Computed values

substrate-free ZrO₂ film with a thickness of 6 cation layers, cut parallel to the (010) plane of the polar Pca21 crystal, polar c axis, 1 O replaced with Cl (2 Cl per O) on each face of a 27 Å² surface cell by r2SCAN+rVV10 (remark: not checked against measurements; the bare film is only metastable) -> energy change from the bare film (per O replaced by 2 Cl, taking up HCl and giving off H2O, negative if favorable) -1.726 eV, change in ionisation energy from the bare film (from the bulk band edge, mean of both faces) 1.26 eV
a free-standing (101) film of 4 cation layers cut from polar orthorhombic (Pca21) Hf0.5Zr0.5O2, polar axis c, Hf and Zr in alternate planes, with 1 × (F⁻ added on the positive face and O replaced by F on the negative face) per 37 Å² cell by one-shot HSE06 on r2SCAN+rVV10 orbitals and geometries (remark: not checked against measurements; the bare film is only metastable) -> energy change from the bare film (per pair of charges put on the faces, taking up HF and giving off H2O, negative if favorable) -3.557 eV, change in ionisation energy from the bare film (from the bulk band edge, mean of both faces) 1.29 eV